Simulation summary

Formula & System & Theory & Remark & σ$_{surf}$ along the 7.86 Å cell vector (tension-positive convention) [N/m] & Transverse surface stress (90° to the 7.86 Å cell axis, tensile > 0) [N/m] & Magnitude of the surface shear stress along the 7.86 Å cell edge [N/m] \\
\hline
isolated (01$\bar{1}$1)-oriented La$_2$O$_3$ film with 6 cation layers, taken from the hexagonal P-3m1 structure & 2 excess O per face, as peroxide, per 55 Å² cell, 2×1 supercell, hkl referred to 3.9 × 3.9 × 6.1 Å & r2SCAN+rVV10 & not checked against measurements & 1.32 & 0.62 & 0.00 \\